{"formula": "TiPtS4", "sg": "P2/m", "xc": "MACE-MPA-0 (machine-learned potential)", "remark": "doubtful: it includes the strain energy of another functional's geometry", "enthalpy of formation [eV per atom]": -0.70}
{"formula": "Ni3V13", "sg": "#123", "xc": "PBEsol", "enthalpy of formation [eV per atom]": -0.07}
{"formula": "ordered Cd0.5Mg0.5S0.5Te0.5", "sg": "#156", "xc": "PBEsol", "enthalpy of formation [eV per atom]": -0.73}
{"formula": "Ga5NP4", "sg": "#160", "xc": "MACE-MPA-0 (machine-learned potential)", "enthalpy of formation [eV per atom]": -0.32}